DFT results

When a sheet of MoSSe [P63mc] (3 layers) is calculated with LDA (remark: doubtful), the ionization potential is 4.13 eV.
When the (110) surface of CuTlSe2 [I-42d] (6.2 Å film) is calculated with GGA-PBEsol, the ionization potential is 4.99 eV.
When tetragonal HfO2 (101) (8.8 Å thick film) is calculated with GGA-PBEsol, the ionization potential is 6.81 eV.
When the (100) surface of Lu4S5O [C2] (4.9 Å film) is calculated with GGA-PBEsol, the ionization potential is 5.37 eV.
We ran revPBE+D3(BJ) on an ultrathin sheet of Ga2TeSe [R3m, rhombohedral] (3-layer) (remark: doubtful) and found that its ionization potential is 4.40 eV.
When Cu2AlGaO4 (11-20) [P-3m1, trigonal] (7.4 Å thick film) is calculated with HSE, the ionization potential is 5.66 eV.
When a sheet of Sb2Te3 [R-3m] (1 layer) is calculated with LDA, the ionization potential is 5.11 eV.
We ran GGA-PBEsol on In2Te2S (010) [Cm, monoclinic] (8.5 Å thick film) and found that its ionization potential is 5.49 eV.
We ran GGA-PBEsol on an ultrathin sheet of PbBr2 and found that its ionization potential is 6.84 eV.
We ran HSE06@PBE on an ultrathin sheet of Ge2SeTe [P21/m, monoclinic] (2-layer) (remark: doubtful: the cells may differ in a second way, such as a distortion that only some of them made, so their differences needn't come from the stated change) and found that its ionization potential is 4.32 eV.
We ran HSE06@PBE on KO3Cl (100) [Pnma, orthorhombic] (6.9 Å thick film) and found that its ionization potential is 7.71 eV.
When SrAl2Si2 (11-20) [P-3m1, trigonal] (8.4 Å thick film) is calculated with GGA-PBEsol, the ionization potential is 3.67 eV.
When Pt3NiS4 (110) [Pmmm, orthorhombic] (14.9 Å thick film) is calculated with GGA-PBE, the ionization potential is 5.37 eV.
We ran LDA on Ga3P2As (010) [Cm, monoclinic] (17.5 Å thick film) and found that its ionization potential is 5.32 eV.
We ran HSE06@PBE on a film with its surfaces parallel to the (110) planes of LiAlF4 (about 9 Å thick, with chlorine in place of the outermost fluorine) and found that its ionization potential is 9.24 eV.
When GaAlNP (11-20) [P3m1, trigonal] (3.5 Å thick film) is calculated with LDA, the ionization potential is 5.84 eV.